- orthorhombic ordered Mg₀.₅Hg₀.₅Te [Aem2, No. 39]: PBEsol effective mass of electrons 0.08 m_e
- C4H3Cl2NS [P21/c], at 3 GPa: rVV10 effective mass of electrons 1.31 m_e
- rhombohedral Li₂ScAlO₄ [R3̄m, No. 166]: PBEsol effective mass of electrons 0.55 m_e
- Ag2CO3 [P21/m], -1% uniaxial strain along [001]: r2SCAN effective mass of electrons 0.72 m_e
- trigonal PbCd₂SeTe₂ [P3m1, No. 156]: LDA (remark: doubtful: the gap is so narrow that the bands may be inverted) effective mass of electrons 0.15 m_e
- monoclinic Co₂V₂O₇ [C2/c, No. 15]: HSE06 (remark: doubtful) effective mass of electrons 2.46 m_e
- monoclinic BiS₂ [C2/m, No. 12]: MGGAC effective mass of electrons 0.32 m_e
- RaAg2SiSe4 [I222]: mBEEF effective mass of electrons 0.24 m_e
- orthorhombic CdMgSeTe [Pmn2₁, No. 31], in the unit cell of HgMgSeTe: PBEsol effective mass of electrons 0.12 m_e
- Mg2P2O7 [P21/c], on the lattice of Fe2P2O7: MS1 effective mass of electrons 0.46 m_e
- triclinic CH₃N₃O₂Se [P1̄, No. 2], (010) plane strained biaxially by -0.8%: r2SCAN+D3(BJ) (remark: doubtful) effective mass of electrons 3.58 m_e
- orthorhombic Li₃AgI₄ [Amm2, No. 38]: PBEsol+U effective mass of electrons 0.28 m_e
- triclinic Mo₂O₂ICl₇ [P1, No. 1], under 0.5 GPa pressure: r2SCAN+rVV10 effective mass of electrons 1.40 m_e
- GeIn2S4 [C2/m]: mTASK (remark: doubtful) effective mass of electrons 0.26 m_e
- PbPtO4 [I41md]: SCAN effective mass of electrons 0.34 m_e
- monoclinic CCl₃F₃Si [C2/m, No. 12]: rVV10 effective mass of electrons 1.98 m_e
- rhombohedral AgCN [R3m, No. 160], (112̄0) plane strained biaxially by -1%: r2SCAN+D3(BJ) (remark: doubtful: it relaxed to a cell whose proportions differ from the given one's by over 8%) effective mass of electrons 0.56 m_e
- orthorhombic Bi₂MoO₆ [Aea2, No. 41]: r2SCAN (remark: doubtful) effective mass of electrons 1.55 m_e
- trigonal Cd₂Al₂S₂Se₃ [P3̄m1, No. 164]: PBEsol+D3 (remark: doubtful) effective mass of electrons 0.15 m_e
- monoclinic MgZnSi₂P₄O₁₆ [C2/m, No. 12]: PBEsol effective mass of electrons 0.48 m_e
- monoclinic C₂H₆Hg [P2₁/c, No. 14], under 1.5 GPa pressure: HSE06+D3 effective mass of electrons 0.90 m_e
- monoclinic C₂₀H₈N₂S₄ [P2₁, No. 4], under 3 GPa pressure: r2SCAN+D3(BJ) effective mass of electrons 6.19 m_e
- tetragonal CdHg₂ZnTe₄ [P4̄m2, No. 115]: MGGAC effective mass of electrons 0.10 m_e
- In3AuO6 [P-1], at 2 GPa: SCAN+rVV10 effective mass of electrons 0.23 m_e